DFT results

Q: What does r2SCAN give for a substitutional lead impurity at the gallium site (12-fold site) in hexagonal LaCu₄Ga₆ in P-6m2 (1 out of 18)?
A: The substitution energy is 1.30 eV.

Q: What does HSE06 give for a substitutional carbon impurity at the germanium site (site 2 of 3) in monoclinic Sn₂Ge₃Si₇ in Pm (1 out of 6) (remark: doubtful: it includes the strain energy of another functional's geometry)?
A: The substitution energy is 2.08 eV.

Task: estimate the SG4 result for In substituting for Zn (next to 8 Ca) in Ca6AuZn5 in C2/m (1 in 15) (remark: doubtful: it includes the strain energy of another functional's geometry).
Answer: substitution energy -0.61 eV

Task: estimate the r2SCAN+SOC result for a substitutional zinc impurity at the iridium site in cubic Nb₃Ir in Pm-3n (1 out of 8).
Answer: substitution energy 1.95 eV

Q: What does HSE06 give for P substituting for As in Fr2NaAsBr6 in Fm-3m (1 in 4) (remark: doubtful: it includes the strain energy of another functional's geometry)?
A: The substitution energy is 1.01 eV.

Q: What does OFR2 give for a substitutional hafnium impurity at the niobium site in tetragonal SrNbIr in P4/nmm (1 out of 8) (remark: doubtful: it includes the strain energy of another functional's geometry)?
A: The substitution energy is -0.76 eV.

Task: estimate the r2SCAN+D3(BJ) result for a substitutional phosphorus impurity at the sulfur site (site 1 of 3) in monoclinic ordered GaTe₀.₂₅S₀.₇₅ in Cm (1 out of 12).
Answer: substitution energy 1.70 eV

Task: estimate the HSE06 result for a substitutional bismuth impurity at the germanium site in tetragonal ThFe₂Ge₂ in I4/mmm (1 out of 10).
Answer: substitution energy 1.87 eV

Q: What does vdW-DF2 give for Ti substituting for In (4-fold site) in Ba2In2O5 in Ima2 (1 in 8) (remark: doubtful: it includes the strain energy of another functional's geometry)?
A: The substitution energy is -5.51 eV.

Task: estimate the vdW-DF3-opt2 result for a substitutional tungsten impurity at the lead site in β-PbO₂ in P4₂/mnm (1 out of 8).
Answer: substitution energy -5.47 eV

Q: What does OFR2 give for a substitutional iodine impurity at the tellurium site (next to 3 Pd) in trigonal HfPdTe₄ in P-3m1 (1 out of 16) (remark: doubtful: it includes the strain energy of another functional's geometry)?
A: The substitution energy is 0.13 eV.

Q: What does PBEsol give for a substitutional aluminum impurity at the gallium site (site 1 of 3) in orthorhombic La₂Pd₃InGa₄ in C222 (1 out of 12)?
A: The substitution energy is -0.08 eV.

Task: estimate the PBEsol result for Zn substituting for Ge in ScFeGe in I4/mmm (1 in 10).
Answer: substitution energy 1.80 eV

Q: What does r2SCAN+rVV10 give for a substitutional molybdenum impurity at the zirconium site in alpha-ZrCr₂ (1 out of 8) (remark: doubtful: it includes the strain energy of another functional's geometry)?
A: The substitution energy is 0.28 eV.

Q: What does HSE06 give for Zr substituting for Y (17-fold site) in Y3Ag3Ga8 in C2/m (1 in 6) (remark: doubtful: it includes the strain energy of another functional's geometry)?
A: The substitution energy is 1.27 eV.

Task: estimate the r2SCAN+D3(BJ)-ATM+SOC result for Y substituting for Ca in CaTi2O4 in Cmcm (1 in 6) (remark: doubtful: it includes the strain energy of another functional's geometry).
Answer: substitution energy 0.03 eV

Q: What does r2SCAN+D3(BJ) give for Mo substituting for Ga in zinc-blende GaP in F-43m (1 in 16)?
A: The substitution energy is 2.44 eV.

Task: estimate the PBEsol result for a substitutional bismuth impurity at the cadmium site in monoclinic Cu₂CdGeS₃Se in Cm (1 out of 4).
Answer: substitution energy 1.81 eV

Task: estimate the HSE06 result for Co substituting for Ni in RhNi2Zn3 in P4/mmm (1 in 8).
Answer: substitution energy 1.24 eV

Task: estimate the vdW-DF-C09 result for Zn substituting for Ag in Ag2Cu3Al8 in Cmmm (1 in 4) (remark: doubtful: it includes the strain energy of another functional's geometry).
Answer: substitution energy 0.32 eV

Q: What does MACE-MPA-0 (machine-learned potential) give for a substitutional tellurium impurity at the selenium site (site 1 of 4) in 6R-TaSe₂ in R3m (1 out of 16) (remark: doubtful: it includes the strain energy of another functional's geometry)?
A: The substitution energy is 0.80 eV.

Task: estimate the LDA result for a substitutional lithium impurity at the palladium site in cubic PdZn₇ in Fm-3m (1 out of 4) (remark: doubtful: it includes the strain energy of another functional's geometry).
Answer: substitution energy 1.06 eV

Task: estimate the rVV10 result for Na substituting for Ti in ZrTiTe4 in P2/m (1 in 4).
Answer: substitution energy 1.55 eV

Task: estimate the r2SCAN result for Zn substituting for Cu in CuAsO4 in I-4 (1 in 4).
Answer: substitution energy -0.90 eV